{"formula": "Ti2PSe2", "sg": "R-3m", "case": "sheet, 1 layer", "xc": "HSE06+D3(BJ)", "theoretical band gap [eV]": 0.0}
{"formula": "Sc3Zr (0001)", "sg": "P6_3/mmc, hexagonal", "case": "5.1 Å film", "xc": "HSE06", "theoretical band gap [eV]": 0.0}
{"formula": "MgRuIrGe", "sg": "F-43m, cubic", "xc": "HSE06", "theoretical band gap [eV]": 0.0}
{"formula": "1T-niobium ditelluride", "sg": "P-3m1, trigonal", "case": "two-dimensional (2D) nanosheet, 1 layer", "xc": "PBEsol+DMFT", "theoretical band gap [eV]": 0.0, "lab value": "bulk NbTe2 (C2/m): band gap 0 eV (a metal, no gap)"}
{"formula": "HfTiCu", "sg": "P4/nmm", "case": "(110) surface, 10.8 Å film", "xc": "HSE06", "theoretical band gap [eV]": 0.0}
{"formula": "U2N2Te (101)", "sg": "I4/mmm, tetragonal", "case": "3.7 Å film", "xc": "HSE06", "remark": "doubtful", "theoretical band gap [eV]": 1.2}
{"formula": "PdIn (100)", "sg": "C2/m, monoclinic", "case": "17.7 Å film", "xc": "HISS", "theoretical band gap [eV]": 0.0, "lab value": "bulk PdIn (B2, Pm-3m): band gap 0 eV (a metal, no gap)"}
{"formula": "Bi2Sb4S4Te5", "sg": "Cm, monoclinic", "case": "two-dimensional (2D) nanosheet, 1 layer", "xc": "r2SCAN+rVV10", "theoretical band gap [eV]": 0.7}
{"formula": "Ti3Ga", "sg": "Pm-3m, cubic", "xc": "LDA", "theoretical band gap [eV]": 0.0}
{"formula": "Ni2Si", "sg": "P4/nmm", "case": "(100) surface, 11.9 Å film", "xc": "HSE06", "theoretical band gap [eV]": 0.0, "lab value": "bulk Ni2Si (Pnma): band gap 0 eV (metallic, no gap)"}
{"formula": "Ti3VAl2N2", "sg": "P3m1, trigonal", "xc": "PBEsol", "theoretical band gap [eV]": 0.0}
{"formula": "Fe3CoN4", "sg": "P-43m", "xc": "TM", "theoretical band gap [eV]": 0.0}
{"formula": "In2GeTe", "sg": "I-42d, tetragonal", "xc": "HISS", "theoretical band gap [eV]": 0.7}
{"formula": "YSO (110)", "sg": "Cmce, orthorhombic", "case": "7.7 Å film", "xc": "PBEsol", "theoretical band gap [eV]": 2.0}
{"formula": "KRbReBr6", "sg": "F-43m", "xc": "r2SCAN", "remark": "not the ground state", "theoretical band gap [eV]": 1.7}
{"formula": "In6P5As (100)", "sg": "C2, monoclinic", "case": "6.3 Å film", "xc": "LDA", "theoretical band gap [eV]": 0.5}
{"formula": "LiBaP", "sg": "P-6m2, hexagonal", "xc": "HISS", "theoretical band gap [eV]": 1.6}
{"formula": "PtCu", "sg": "Pmc21", "xc": "HSE06", "theoretical band gap [eV]": 0.0}
{"formula": "SrCa2In4O9", "sg": "R32", "xc": "N12", "theoretical band gap [eV]": 1.9}
{"formula": "Hf3N2 (10-11)", "sg": "R-3c, rhombohedral", "case": "6.8 Å film", "xc": "LDA", "theoretical band gap [eV]": 0.0}
{"formula": "Ag2AlGaS2Te2", "sg": "C2, monoclinic", "xc": "HSE06", "theoretical band gap [eV]": 1.8}
{"formula": "Ag3CuIn (100)", "sg": "Pnma, orthorhombic", "case": "7.0 Å film", "xc": "HSE06", "theoretical band gap [eV]": 0.0}
{"formula": "BaCuAs", "sg": "P2_13, cubic", "xc": "HSE06", "theoretical band gap [eV]": 1.4}
{"formula": "α-sodium monouranate", "xc": "r2SCAN+D3(BJ)", "theoretical band gap [eV]": 2.1}